Formula & Space group & Functional & Remark & Energy of mixing ΔE$_{mix}$ (reference states: Ge$_2$SSe and Ge$_2$STe, both in space group Pmn21) [meV per atom] \\
\hline
monoclinic Ge$_8$S$_4$Te$_3$Se & Cm & DFT-LDA & doubtful: it includes the strain energy of another functional's geometry & 6.722 \\